Calculated properties

With a mean-field microkinetic model on rev-vdW-DF2 (worse than guessing on published processes), we obtain for Ru thermal ALD on Ru(10-11) with Ru(acac)2(CO)2 as precursor and H2O as co-reactant (doses: 10 Pa for 2 s then 100 Pa for 10 s, with 5 s purges, acac: acetylacetonate) (remark: this model missed its lab check; the precursor already loosens a ligand as it lands; the model has no sink for the precursor's carbon, so any that stays limits growth; self-limited growth) a net per-cycle Ru growth at 300 °C of 3.0 atoms/nm² and a net per-cycle Ru growth at 400 °C of 3.7 atoms/nm².